Calculated properties

Li5PS4Cl2 (Amm2), (001)-plane biaxial strain: -0.5% by DFT-PBEsol → conduction-band effective mass 1.21 m_e
Sn6SiO8 (P63mc) by mBJ (remark: doubtful) → conduction-band effective mass 0.41 m_e
Ga3Al5N8 (Cm) by DFT-PBEsol → conduction-band effective mass 0.26 m_e
Al2PAs (Cm), (001)-plane biaxial strain: -0.8% by DFT-PBE (remark: doubtful) → conduction-band effective mass 0.32 m_e
MgAl2SiO6 (P-3m1), (0001)-plane biaxial strain: +1.5% by LDA (VWN) → conduction-band effective mass 0.45 m_e
Al2PSb (R3m), P = 8 GPa by DFT-PBE (remark: doubtful: the gap is so narrow that the bands may be inverted) → conduction-band effective mass 0.33 m_e
MoSeTe (P-6m2) by PBE+D3(BJ) (remark: doubtful) → conduction-band effective mass 0.47 m_e
SnSSe, isolated sheet by DFT (LDA) (remark: doubtful) → conduction-band effective mass 0.32 m_e
YScTa2O8 (P2), +1.6% biaxial strain parallel to (001), zero out-of-plane strain by DFT-PBEsol (remark: doubtful) → conduction-band effective mass 2.57 m_e
Cd2Zn2S3Se (R3m) by r2SCAN+D3(BJ) → conduction-band effective mass 0.15 m_e
Ga5AlP6 (Pm) by DFT-PBEsol (remark: doubtful) → conduction-band effective mass 0.31 m_e
ZrPtS2Se2, isolated sheet, in-plane uniaxial ε = +3%, ⊥ shortest lattice translation by DFT-PBE → conduction-band effective mass 0.43 m_e
Al4SbAs3 (Amm2) by DFT (LDA) (remark: doubtful) → conduction-band effective mass 0.17 m_e
Y2TiO5 (Cmcm) by DFT-PBEsol (remark: doubtful) → conduction-band effective mass 4.47 m_e
SnSiO4 (Pmma), lattice fixed to that of GeSiO4 by SCAN → conduction-band effective mass 0.62 m_e
Ba2SrSn3O9 (P-3m1) by DFT-PBEsol → conduction-band effective mass 0.12 m_e
InGaO3 (P63/mmc), (0001)-plane biaxial strain: -1.6% by DFT (LDA) → conduction-band effective mass 0.22 m_e
Ba3Y2O6 (I4/mmm) by DFT (LDA) → conduction-band effective mass 1.27 m_e
Mg2GeHfO6 (Cc) by DFT-PBE → conduction-band effective mass 0.41 m_e
Si3Ge3N8 (Pm) by mBJ → conduction-band effective mass 0.39 m_e
Ge2TeSe (Pmc21) by DFT (LDA) → conduction-band effective mass 0.18 m_e
Ta3NbO10 (Amm2), uniaxial [100] strain of +1.5%, laterally clamped by DFT-PBEsol → conduction-band effective mass 0.82 m_e
InAl7N8 (P3m1), lattice fixed to that of GaAl7N8 by DFT-PBEsol → conduction-band effective mass 0.55 m_e
barium titanate (I4/m), (001)-plane biaxial strain: -2% by DFT-PBE (remark: doubtful) → conduction-band effective mass 1.75 m_e; vs experiment: unstrained BaTiO3 (P4mm): electron mass = 6.5 m_e